compound & case & functional & remark & result \\
\hline
(2×1)-reconstructed Si$_{0.5}$Ge$_{0.5}$(100) surface with each dimer atom terminated by one hydrogen atom & etch step (*Si)Ge(OH)3 + H2O(g) + H2O(g) → *SiH + Ge(OH)4(g) + H2O(g) (H2O breaking the last Ge-Si back bond, with a second H2O as the proton's relay; once the site has reacted with 2 H2O), Ge center with bond distances of 1.78, 1.79 and 1.80 Å to O and 2.39 Å to Si before reaction, 2.39 Å bond cleaved, 1.22 nm² simulation cell & HSE06-D3(BJ)//r2SCAN+rVV10 with a ωB97M-V cluster correction & not checked against measurements; one random arrangement of the alloy & ΔE$_{ads}$ of the co-adsorbed reactant pair (negative if favorable) -1.00 eV \\
tin cluster (n = 3) on a bare RuO$_{2}$(110) substrate & lowest total energy among the structures sampled, no cluster-surface reaction & RPBE & the same calculation in r2SCAN+rVV10 missed its lab check; the slab's magnetism may be an artefact & per-atom dissociation energy of the supported cluster into isolated adatoms -0.26 eV; average energy per atom needed to remove all atoms of the cluster from the surface to vacuum as free atoms 3.03 eV \\
amorphous indium gallium zinc oxide with an atomic ratio of In:Ga:Zn = 1:1:2 & O atom (bonded to 2 In and 1 Ga; 3.21 Å from the defect) at an O vacancy with one H 4.3 Å away (charge -1; as H on metal; the missing O was bonded to 2 In and 2 Zn; the metals nearest to the vacant site are In at 1.7 Å, Zn at 1.9 Å, Zn at 2.0 Å, Zn at 2.6 Å and Zn at 3.3 Å) & r²SCAN & such values missed their lab check; a learned potential made the glass; it may ionize in a larger cell; metals trap two of the electrons, and in HSE06 such forms are almost never as stable as charge +1; includes a lasting rearrangement of the glass & C_Q (e²qQ/h) of ¹⁷O 3.18 MHz; quadrupolar asymmetry parameter η$_{Q}$ 0.81 \\
(111) facet of In$_{2}$O$_{3}$ in the bixbyite structure, hydroxylated to 3.4 bridging OH per nm² & surface In atom (bonded to 5 O; 1.5 Å below the adsorbate-free surface's top heavy atom) beside the adsorbed product of the step O-H* + MgCp2 → O-Mg(C5H5)* + CpH, 0.56 nm⁻² coverage & r2SCAN+rVV10 & the product may have lower forms & length of the shortest indium–oxygen bond 2.09 Å; longest In-O bond distance 2.27 Å \\